First-principles data

When Re segregant at the Ta-terminated Cu(111)/WC-type TaN(0001) coincidence interface (Γ = 1/0.66 atoms/nm², 4:3 interface supercell, twisted by 30°, TaN lattice strained -0.6% and -0.6%) is calculated with r2SCAN (remark: not checked against measurements; an idealized interface, with no sites tried inside the TaN; the host has moments that may be an artifact; the conductor would break within itself first), the surface segregation energy, substitutional solute in bulk Cu to the TaN fracture surface, negative if bound is -1.05 eV.
When Ga at the Cu(111)/bcc Ta(110) coincidence interface (areal solute density 1/0.78 nm⁻², commensurate 14:10 surface cells, θ = 10.2°, ε(Ta) = 3.1%, -2.7%) is calculated with r2SCAN (remark: not checked against measurements; an idealized interface, with no sites tried inside the Ta; the conductor would break within itself first), the free-surface segregation energy of a solute from a substitutional site in bulk Cu to the Cu fracture surface (negative if bound) is -0.47 eV.